{"formula": "amorphous InGaZnO4", "case": "O vacancy (charge +1; the missing O was bonded to 2 In and 2 Ga; nearest metals In at 2.0 Å, Ga at 2.1 Å, Ga at 2.3 Å, In at 2.6 Å and Zn at 2.9 Å)", "xc": "HSE06 on r²SCAN geometries", "remark": "not checked against measurements; a learned potential made the glass; it may ionize in a larger cell; this form is never the stable one in HSE06", "rms EPR linewidth ΔB_rms (whole pattern, In, Ga and H hyperfine structure) [mT]": 206.8, "standard deviation σ of the entire In, Ga and H hyperfine pattern in ESR after removing the nucleus with the largest contribution [mT]": 26.8, "spin participation ratio (as a fraction of a cell of about 170 atoms)": 0.064}
{"formula": "an O vacancy near the interface of amorphous HfO2 on amorphous In3GaZn2O8", "case": "0.1 Å into the amorphous HfO2 from interface 1, at a site bonded to 2 Hf + 1 Zn", "xc": "TASK", "remark": "one site in one model; shallow levels aren't counted; a lower structure may be missing", "only stable charge state within the gap of amorphous In3GaZn2O8 [e]": 2}
{"formula": "amorphous SiO2 film surface with an areal OH density of 4.1/nm²", "case": "reaction O-H* + Hf(MeCp)2Me(OMe) → O-Hf(MeCp)2Me* + MeOH (Hf(MeCp)2Me(OMe) = methoxo(methyl)bis(methylcyclopentadienyl)hafnium) at a full inhibitor layer of trimethoxy(propyl)silane (bound by Si(nPr)(OMe)3 + H* → SiC5H13O2* + CH4O; 2.8 per nm²), less one molecule per cell,, surface cell area 1.45 nm², p = 10 Pa", "xc": "transition-state theory on ωB97M-V//r²SCAN+rVV10", "remark": "not checked against measurements; a spectator ligand has slipped on or left its metal; one patch of a glass that a learned potential made; the slab has a lower form; with estimated vibrations", "log10 of the rate constant of the reverse reaction in s⁻¹ at 250 °C": 11.3}
{"formula": "atomic O on the Si-terminated C54-TiSi2(111) surface", "case": "axes a < b < c, 1.5 O atoms/nm², most stable site", "xc": "r²SCAN+rVV10 on rescaled rev-vdW-DF2 geometries", "remark": "the same calculation in rev-vdW-DF2 missed its lab check on pure metals; the clean surface is partly reconstructed", "formation energy of adsorbed O from H2O(g) with H2(g) as by-product (negative means exothermic) [eV]": -1.17}
{"formula": "N vacancy with added H near the interface of pseudomorphic Al0.25Ga0.75N on GaN(0001)", "case": "distance from interface 1 1.6 Å, within GaN, (0001) Ga-face in contact with Al0.25Ga0.75N", "xc": "r2SCAN meta-GGA", "remark": "one site in one model; its depth differs with its charge; not checked against measurements", "E_b(H) at constant q = +1 (vs. free H atom, E_b > 0 means bound) [eV]": 1.38}
{"formula": "a 4-atom Ru cluster on TiN(111), with a full layer of NH in the places of the next N", "case": "unreacted with the surface", "xc": "RPBE", "remark": "the same calculation in r2SCAN+rVV10 missed its lab check; rests on an intact structure that is metastable against reacting with the surface; an idealized termination; the flat form isn't level", "energy of the heaped or upright form less the flat-lying form [eV]": -2.57}
{"formula": "N on O's site in amorphous In-Zn oxide (In:Zn = 1:5)", "case": "at an O site originally bonded to Zn at 1.96 Å, Zn at 1.98 Å, Zn at 2.00 Å, In at 2.23 Å, Fermi level at the conduction band minimum, against ½N2 and ½O2", "xc": "r2SCAN meta-GGA", "remark": "a learned potential made the glass; not checked against measurements, and a related check on crystals missed; one site in one model; the holes would rather be in the valence band", "formation energy in charge state +1 [eV]": 5.35}
{"formula": "gas-phase oxidative addition Pt(acac)2 + H2O → PtH(acac)2(OH)", "case": "acac: acetylacetonate", "xc": "transition-state theory with Eckart tunneling on PW6B95-D3(BJ)//ωB97X-D3(BJ)", "remark": "the same calculation in ωB97M-V missed its lab check on rates; may be far slower at low pressure", "base-10 logarithm of the limiting high-pressure rate constant k_∞ in cm³ molecule⁻¹ s⁻¹ at 100 °C": -41.4, "base-10 logarithm of the limiting high-pressure rate constant k_∞ in cm³ molecule⁻¹ s⁻¹ at 200 °C": -35.5, "base-10 logarithm of the limiting high-pressure rate constant k_∞ in cm³ molecule⁻¹ s⁻¹ at 300 °C": -31.5, "base-10 logarithm of the limiting high-pressure rate constant k_∞ in cm³ molecule⁻¹ s⁻¹ at 400 °C": -28.7}
{"formula": "atomic H adsorbed on Ru(0001) precovered with 2.5 chd per nm²", "case": "1.59 nm² cell, chd: 1,3-cyclohexadiene", "xc": "rev-vdW-DF2", "net atoms-in-molecules (AIM) charge of the adsorbate [e]": -0.27, "work-function difference between the surface with and without the adsorbate [eV]": 0.02, "largest harmonic frequency of the adsorbed species [cm-1]": 1142}
{"formula": "unsupported 6-cation-layer HfO2 (101) slab cleaved from the tetragonal P42/nmc phase", "case": "3.6 × 3.6 × 5.2 Å cell setting, bare surfaces, 2 Hf replaced by Sc in the topmost cation layer and 1 O removed from the slab per 45 Å² cell", "xc": "r²SCAN on r²SCAN+rVV10 geometries", "remark": "the same calculation in r2SCAN+rVV10 missed its lab check; includes the doped film's leaving its phase; includes the doped film's leaving its phase with the dopants in the middle", "segregation energy from the film's middle (negative if favorable) [eV per Sc]": -0.391}
{"formula": "bare Cu(100)", "case": "ordered monolayer of the thiol C8H18S (R-SH → RS* + ½ H2, R = octyl), 3.94 molecules per nm², 1 per cell", "xc": "BEEF-vdW on rev-vdW-DF2 geometries", "remark": "not checked against measurements", "work function of the bare surface [eV]": 4.73}
{"formula": "reaction Mo(EtCp)* + H* → Mo* + EtCpH* on Mo(110)", "case": "EtCpH: 1-ethylcyclopentadiene", "xc": "rev-vdW-DF2", "remark": "the saddle is only one stage's, and another may be higher; DFT didn't follow the whole path", "TS Mo···C distance (bond cleavage) [Å]": 2.89, "forming C-H bond distance at the TS [Å]": 1.10, "TS imaginary mode frequency with a frozen slab (absolute value) [cm-1]": 109, "net Bader charge of the adsorbate at the transition state [e]": -1.09, "ZPE correction to the forward barrier [eV]": 0.11}
{"formula": "gaseous SnMe2(NH2)", "case": "name: amidodimethyltin", "xc": "ωB97X-D3(BJ)", "Hirshfeld charge on Sn [e]": 0.41, "Hirshfeld charge on each CH3 ligand [e]": -0.12, "sum of Hirshfeld atomic charges in the amido ligand [e]": -0.17, "Hirshfeld ρ_s(Sn)": 0.63, "Hirshfeld ρ_s per Me ligand": 0.11, "spin population of the amido fragment from Hirshfeld analysis": 0.14}
{"formula": "YAuIn", "sg": "P-62m", "case": "r2SCAN structure", "xc": "PBEsol + Boltzmann transport with a constant mean free path", "remark": "the same calculation in r2SCAN missed its lab check; so anisotropic that a polycrystal's value can lie far from the mean", "apparent charge-carrier density from the modulus of the mean Hall constant at 295 K [×10²² cm⁻³]": 0.381, "ratio of Hall mobility to mean free path (in nm) at 295 K [cm² V⁻¹ s⁻¹]": 6.81}
{"formula": "polar orthorhombic ZrO2 (space group 29) with cation-site Sr at 3.12% and compensating O vacancies on 1.56% of the O sublattice", "case": "(111) film, -2% biaxial strain, Zr31SrO63 SQS cell, single domain, axis 1 = long axis, axis 3 ∥ P (fluorite reference)", "xc": "DFT-LDA", "remark": "not checked against measurements", "C11 [GPa]": 414, "C22 [GPa]": 371, "C33 [GPa]": 341, "C23 [GPa]": 122, "C13 [GPa]": 140, "C12 [GPa]": 179}
{"formula": "bare α-Al2O3(0001)", "case": "surface Al atom (bonded to 3 O, and to F of the adsorbate; 0.5 Å above the adsorbate-free surface's top heavy atom) beside reacted HF (split into F (on Al) and H (on O)), coverage 0.73 per nm²", "xc": "PBEsol ΔSCF on r²SCAN+rVV10 geometries", "remark": "its lab check passed, but had no case like this; other products may be lower", "Al 2p3/2 core-level shift with respect to the substrate line [eV]": 0.00}
{"formula": "Si-I", "case": "N–O defect pair (N_i–O_i), charge 0, spin 1/2, about Cs symmetry, nucleus: Si with 4 Si at 2.37 to 2.43 Å, 3.3 Å from the atom with the most spin", "xc": "HSE06 hybrid DFT", "remark": "this charge is never the stable one", "∫(ρ↑ − ρ↓) dV over the atom's Voronoi cell [electrons]": 0.043, "PAW-sphere s spin population of the atom [electrons]": 0.006, "net p-electron spin within the atom's projector augmented-wave sphere [electrons]": -0.004, "atomic d spin population ρ_d (PAW sphere) [electrons]": 0.007}
{"formula": "otherwise clean (10-10)-oriented GaN surface", "case": "reaction CH3* + H* → CH4(g) (recombinative desorption) at two bonded surface atoms (Sc-CH3 and N-H), 1.32 nm² simulation cell", "xc": "RPBE//r²SCAN+rVV10", "remark": "r2SCAN+rVV10 missed its lab check on barriers", "energy barrier [eV]": 0.95}
{"formula": "β-Si3N4(0001) covered with NH2 (6.0 nm⁻²) and NH (6.0 nm⁻²)", "case": "band of the wag of NH2 bonded to Mo and Si (mixed with the twist of NH2 bonded to Mo and Si; one mode per cell) at the reacting site after the step Mo(CO)6 → Mo(CO)5* + CO, slab model with a cell area of 1.5 nm²", "xc": "r²SCAN+rVV10", "remark": "not checked against measurements; the product may have lower forms", "integrated IR absorption intensity per cell, polarised along the surface normal [km/mol]": 48}
{"formula": "zincblende InP", "sg": "#216", "case": "Mn incorporated on the In sublattice (Mn_In), -1 charge state with 5 unpaired e⁻, excluding scattering by free carriers", "xc": "r²SCAN + T-matrix and Boltzmann transport", "remark": "this method missed its lab check on dopants that give free carriers; the defect's scattering is probably a little low; leaves out scattering by the defect's spin or reorientation; the change in the bonds probably reaches beyond the atoms calculated", "defect concentration for a 10% reduction in lattice thermal conductivity at 300 K [cm⁻³]": 1e+19, "defect concentration for a 50% reduction in lattice thermal conductivity at 300 K [cm⁻³]": 1.5e+20}
{"formula": "amorphous HfO2 with 6.7 F per nm²", "case": "reaction HfBr3* + F* + SiBr4(g) → HfBr4* + SiFBr3(g) at a top Hf atom (originally bonded to 5 F and 1 O), 1.19 nm² cell", "xc": "RPBE//r²SCAN+rVV10", "remark": "not checked against measurements; a state may be metastable; one patch of a glass that a learned potential made; the surface is metastable, as it has a lower form", "ΔE_rxn for the ligand-uptake step [eV]": -0.21}
{"formula": "a-Al2O3 on bixbyite-type In2O3(001)", "case": "Al atom (bonded to 4 O at 1.76 to 1.85 Å; 4.3 Å into the amorphous Al2O3 from the interface) in a stack", "xc": "PBEsol ΔSCF on HSE06 geometries", "remark": "atoms' shifts narrowly missed their lab check; one small model of the interface; the frozen core made Al's shifts 12% off in test molecules", "Al 2p binding energy shift relative to the average inside the amorphous Al2O3 [eV]": 0.38, "Al 2p binding energy shift without final-state screening, measured from the average line inside the amorphous Al2O3 [eV]": 0.35, "electronic relaxation contribution to the Al 2p BE shift from the average over interior aluminum atoms of the amorphous Al2O3 [eV]": 0.03}
{"formula": "dissociation of adsorbed CH into adsorbed C and H atoms on the Al/Ir-terminated IrAl(110) surface", "xc": "harmonic transition-state theory on r²SCAN+rVV10//rev-vdW-DF2", "remark": "the same calculation in rev-vdW-DF2 missed its lab check on barriers; the surface itself rearranges", "log10(k_1/s⁻¹), forward step, T = 200 °C": -1.9, "log10(k_1/s⁻¹), forward step, T = 300 °C": 0.6, "log10(k_1/s⁻¹), forward step, T = 400 °C": 2.5, "log10 of the reverse reaction rate per site in s⁻¹ at unit coverages and 300 °C": 2.5}
{"formula": "HfZrO4", "sg": "P-1", "case": "P on O's site, an ordered alloy, on the 2i site with 1 Hf + 2 Zr + 1 O neighbours at a mean 2.20 Å", "xc": "r²SCAN with HSE06 band edges", "remark": "a further charge may be stable; this method missed its lab check", "maximum stable charge state [e]": 5, "lowest stable charge state q [e]": -1}